First-principles data

Task: estimate the WC result for the (0001) surface of Ru in R-3m (17.1 Å film).
Answer: near-Fermi-level density of states (DOS, window half-width ≈ 0.2 eV) 0.999 states/eV per atom